DFT results

harmonic transition-state theory on optB88-vdW//rev-vdW-DF2 gives the reaction Rh(cyclo[C(CH2)CHCHCHCH])(chd)* → Rh(chd)* + cyclo[C(CH2)CHCHCHCH]* on Rh(100) (chd: 1,3-cyclohexadiene) (remark: the same calculation in rev-vdW-DF2 missed its lab check on barriers; an adsorbate's ring lies on the surface, and has nearly left its metal) a log₁₀ of the forward rate constant k$_{f}$ (s⁻¹) at 200 °C of 10.3, a log₁₀ of the forward rate constant k$_{f}$ (s⁻¹) at 300 °C of 10.7 and a log₁₀ of the forward rate constant k$_{f}$ (s⁻¹) at 400 °C of 10.9.

transition-state theory on r2SCAN+rVV10 gives the reaction OH* + N2H4 → NHNH2* + H2O (surface group's replacement) on hydroxylated β-Ga2O3(010), with 5.8 terminal OH and 5.8 bridging OH per nm² (1.37 nm² cell) (remark: not checked against measurements; the barrier may be largely the molecule's release from another site; the products lie above the transition state) a log10 of the reaction rate per free site in s⁻¹ from the gas at 1 Torr and 400 °C of 3.9, a log10 of the surface reaction rate constant in s⁻¹, starting from the adsorbed state, at 100 °C of -1.3, a log10 of the surface reaction rate constant in s⁻¹, starting from the adsorbed state, at 200 °C of 1.6, a log10 of the surface reaction rate constant in s⁻¹, starting from the adsorbed state, at 300 °C of 3.5 and a log10 of the surface reaction rate constant in s⁻¹, starting from the adsorbed state, at 400 °C of 4.9.

PBEsol on rescaled r2SCAN geometries gives a freestanding 0.51-nm-thick (10$\bar{1}$0)-oriented thin film of Ti (P6$_{3}$/mmc, hexagonal) (thickness 4 atomic layers, two Ti-terminated surfaces, each cut 0.85 Å above the underlying layer, T = 300 K, I ∥ [0001]) (remark: not checked against measurements; a lower magnetic state may have been missed; functionals differ widely on its moments) a Sharvin conductance per unit width with E$_{F}$ shifted by -0.2 eV of 7.61 G₀/nm, a Sharvin conductance per unit width with E$_{F}$ shifted by -0.1 eV of 7.19 G₀/nm, a Sharvin conductance per unit width with E$_{F}$ shifted by +0.1 eV of 5.27 G₀/nm and a Sharvin conductance per unit width with E$_{F}$ shifted by +0.2 eV of 6.02 G₀/nm.

DD-r2SCAN predicts that As on Si's site next to interstitial Cl in diamond cubic Si (Fd-3m) (net spin 1 μB at charge +1 and 0 μB at charge 0, in a metastable form at charge 0) (remark: one charge is never the lowest (negative U); such values missed their lab check) has a structural relaxation energy of the q = +1 state from the atomic positions of the q = 0 state of 0.31 eV and a structural relaxation energy of the q = 0 state from the atomic positions of the q = +1 state of 0.20 eV.

harmonic transition-state theory on RPBE//rev-vdW-DF2 predicts that the reaction CH3OH* → CH3O* + H* on Ir(111) precovered with 1.9 (MeCp) per nm² (1.61 nm² cell) has a log₁₀ of the forward rate constant k$_{f}$ (s⁻¹) at 200 °C of 2.3, a log₁₀ of the forward rate constant k$_{f}$ (s⁻¹) at 300 °C of 3.8, a log₁₀ of the forward rate constant k$_{f}$ (s⁻¹) at 400 °C of 4.9 and a log10 of the backward rate constant in site⁻¹ s⁻¹ at 300 °C and unit coverages of 10.2.

HSE06 hybrid DFT predicts that a Ge vacancy near the interface of pseudomorphic Si$_{0.5}$Ge$_{0.5}$ on Si(001) (7.7 Å into Si$_{0.5}$Ge$_{0.5}$ from interface 1, 3 Ge/1 Si-bonded site, E$_{F}$ at VBM(Si$_{0.5}$Ge$_{0.5}$), Ge reservoir) (remark: one site in one model; not checked against measurements) has a formation energy of the defect with charge q = +1 of 3.34 eV.

TASK on r2SCAN geometries predicts that ZnO (P63mc) with Mo on 1.39% of the Zn sites (5.9×10²⁰ cm⁻³) (periodic array of neutral dopants, at the undoped r2SCAN lattice, site symmetry 3m, no spin-orbit coupling) (remark: not checked against measurements) has a shift of the lowest majority-spin VBM-derived level upon doping of -0.301 eV, a spectral wt. (lowest VB-edge sublevel, maj. spin) of 14 %, a majority-spin VB edge shift (doped − undoped), second-lowest split level of 0.042 eV and a 2nd-lowest E$_{v}$ sublevel spectral weight (majority spin) of 76 %.

r2SCAN meta-GGA predicts that H interstitial in amorphous In-Ti-O (In:Ti = 5:1) (155-atom cell, configuration 4) (remark: a learned potential made the glass; the activation energy is too high, to judge by measurements on In-Ga-Zn oxides) has a minimax barrier for long-range diffusion starting at the lowest-energy site, charge state +1 of 1.11 eV.

DD-RSH-CAM predicts that interstitial Ag in ferroelectric LiNbO$_{3}$ has a r$_{min}$(Ag–O), charge state q = +5 of 1.96 angstrom and a r$_{min}$(Ag–O), charge state q = +4 of 1.97 angstrom.

harmonic transition-state theory on rev-vdW-DF2 predicts that the transfer of one hydrogen atom from adsorbed Mo(NH$_{2}$)(PF$_{3}$)$_{4}$ to the Mo/N-terminated β-Mo$_{2}$N(001) surface to leave adsorbed Mo(NH)(PF$_{3}$)$_{4}$ (remark: this method missed its lab check on barriers; a bond is so stretched that an adsorbate may be little more than its pieces) has a log10 of the backward rate constant in site⁻¹ s⁻¹ at 300 °C and unit coverages of 2.5.

TASK on r2SCAN geometries gives the F-43m phase of GaSb with Zn-for-Ga substitution at 6.25% of the Ga positions (doping level 1.1×10²¹ cm⁻³) (ordered doping with neutral centers, lattice parameters constrained to undoped r2SCAN+rVV10 values, excluding spin-orbit coupling) (remark: the same calculation in HSE06 missed its lab check) a computed bandgap shift of the undoped host with the same number of holes and a uniform compensating background of 0.002 eV, an increase in the optical gap ΔE$_{g}$,opt (undoped host, equal hole density in jellium) of 0.732 eV, an optical effective mass m*$_{opt}$ of the dopant-free host with as many holes and a uniform neutralizing background of 0.336 m₀ and an unscreened plasma energy of the pristine host with as many holes and a uniform compensating background charge of 2.12 eV.

rev-vdW-DF2 predicts that CH$_{3}$ adsorbate on CoSi$_{2}$(111) (Si termination) precovered with diisopropylacetamidinate at 1.3 nm⁻² (1.49 nm² cell, iPr-amd: N,N'-diisopropylacetamidinate) has a shortest adsorbate-to-substrate C–Si bond distance of 1.92 angstrom and an intra-adsorbate C–H bond length of 1.10 angstrom.

r2SCAN+rVV10 gives C substituting for Te beside an empty Te site in the other Te sublayer of an unsupported 2H-MoTe$_{2}$ monolayer (remark: such values missed their lab check) a (+1/0) thermodynamic transition level above the valence band edge of -0.15 eV, a donor ionization energy (+1/0) of 1.32 eV, a CTL (+1/0) w.r.t. vacuum of -5.23 eV, an acceptor ionization energy (0/-1) of 1.02 eV, a (0/-1) thermodynamic transition level below the conduction band edge of 0.15 eV and a CTL (0/-1) w.r.t. vacuum of -4.05 eV.

optB86b-vdW on r2SCAN geometries predicts that Ag migration by the vacancy mechanism in RhAl (Pm-3m) (on Rh's site, paired with a vacancy of Rh) (remark: not checked against measurements; an upper bound; activation energies built on it missed their lab check) has an E$_{m}$ (3D) of 3.27 eV and a highest transition-state energy among the impurity hops, referenced to the ground-state impurity–vacancy complex of 2.14 eV.

r2SCAN-D4//ωB97X-D3(BJ) gives the gas-phase formation of Nb(CH$_{3}$O)(CH$_{3}$)$_{3}$Cl and HCl from Nb(CH$_{3}$)$_{3}$Cl$_{2}$ and CH$_{3}$OH by protonolysis (remark: the same calculation in ωB97M-V missed its lab check on transition metals' reaction enthalpies) a ΔH$_{rxn}$ at 298 K of -14.7 kJ mol⁻¹.

finite-field PBEsol predicts that those unreacted O-H bonds that were held in place (4 per cell) around the step O-H* + AlEt3 → O-AlEt2* + C2H6 on OH-covered monoclinic HfO$_{2}$($\bar{1}$11) (2.3 terminal OH nm⁻², 2.3 bridging OH nm⁻²) (1.3 nm² supercell) (remark: not checked against measurements; each bond is taken as a local mode) has a total IR absorption intensity of these bonds' stretches in the step's initial state (E-field along the surface normal) of 104 km/mol.

r2SCAN meta-GGA predicts that an O atom (neighbours Ga at 1.80 Å (which has 6 O), Ga at 1.82 Å (4 O)) in amorphous In-Ga-O with In:Ga = 1:5 (quenched structure 5, no defects) (remark: not checked against measurements; a learned potential made the glass) has an initial-state O 1s core-level shift (CLS) from the mean O binding energy in the defect-free film of -0.67 eV.

r2SCAN+rVV10 predicts that a single Ta adatom on Zr(0001) (remark: this method missed its lab check on metal adatoms; the slab's magnetism may be an artefact) has an adsorption energy relative to the free atom (negative = bound) of -5.740 eV.

optB88-vdW//rev-vdW-DF2 predicts that cyclo[C(CH$_{3}$)(NCH$_{3}$)N(CH$_{3}$)SiH]* on Ni(111) (remark: the same calculation in rev-vdW-DF2 missed its lab check; some starts fell apart, so it may be short-lived) has a formation energy ΔE$_{f}$ with respect to gaseous CH$_{4}$, NH$_{3}$, SiH$_{4}$ and H$_{2}$ of 2.85 eV.

r2SCAN on r2SCAN+rVV10 geometries predicts that the reaction Si-H + NH3 → Si-NH2 + H2 of one molecule with one Si-H bond in amorphous Si:H at 10 at.% H concentration (cell composition H$_{12}$Si$_{108}$) (one bond, 1.5 Å, low-TS site, attacked Si: H 1.50 Å, Si 2.35 Å, Si 2.36 Å, Si 2.38 Å, leaving H: 1 Si) (remark: barely checked against measurements; a learned potential made the glass; other bonds change too; some cells of the glass have a lower form; probably about 0.2 eV too low, to judge by coupled cluster on molecules; the highest of 2 saddles) has a transition-state energy relative to the gas-phase molecule and pristine glass of 1.05 eV.

LAK on r2SCAN geometries predicts that an O atom (bonded to 1 In, 1 Ga and 2 Zn; 3.74 Å from the defect) at an O vacancy (charge 0; the missing O was bonded to 1 In and 2 Zn; nearest metals Zn at 1.6 Å, In at 1.6 Å, Zn at 1.9 Å, Ga at 3.4 Å and Ga at 3.6 Å) in amorphous In-Ga-Zn oxide (In:Ga:Zn = 1:2:1) (remark: such values missed their lab check; a learned potential made the glass) has a ¹⁷O QCC (C_Q) of 1.01 MHz.

HSE06 hybrid DFT gives a complex of substitutional Hf on the Al site and substitutional Si on the Al site in AlN (most stable geometry for each charge state) (remark: not checked against measurements) a change in charged-state formation energy at E$_{F}$ = VBM, q = +1, hydrostatic ΔV/V = -1.5% of 109 meV, a change in charged-state formation energy at E$_{F}$ = VBM, q = +1, hydrostatic ΔV/V = +1.5% of -104 meV, a change in defect formation energy at -2% biaxial strain in the (001) plane for charge state +1, with the Fermi level at the VBM of 179 meV, a change in defect formation energy at +2% biaxial strain in the (001) plane for charge state +1, with the Fermi level at the VBM of -190 meV, an E$_{form}$(ε = -1%) − E$_{form}$(ε = 0), uniaxial σ ∥ [100], q = +1, E$_{F}$ = E$_{V}$, lowest-energy orientation of 3 meV and an E$_{form}$(ε = +1%) − E$_{form}$(ε = 0), uniaxial σ ∥ [100], q = +1, E$_{F}$ = E$_{V}$, lowest-energy orientation of -69 meV.

r2SCAN meta-GGA predicts that Al substituting for Si at the coincidence interface of tetragonal MoSi2(110) with Ru(0001) (one solute atom per 1.24 nm², matched at 7:19 surface cells, rotated by 4.2°, Ru strained by 1.6% and 1.3%) (remark: not checked against measurements; an idealized interface, with no sites tried inside the Ru; the conductor would break within itself first) has a free-surface segregation energy from a substitutional site in bulk MoSi$_{2}$ (negative if bound), solute on the MoSi$_{2}$ fracture surface of -0.26 eV.

PBE0-D3(BJ)/SMD//B3LYP-D4 predicts that the aqueous cleavage of the Si-Si bond of SiH(OH)-Si on an edge of a ten-atom cage cut from silicon and capped with H, as on a (100) face (a cluster model of silicon) by acid hydrolysis with H3O⁺ (3 further explicit waters, etchant at 1 mol/L, direct path with no adduct) (remark: this method missed its lab check; the change with temperature is unreliable; probably too high, as the hydronium must stay beside the bond) has a log10 k (Eyring, per bond, k in s⁻¹, 80 °C, 1 M etchant) of -8.7 and a log10 k (Eyring, per bond, k in s⁻¹, 160 °C, 1 M etchant) of -6.9.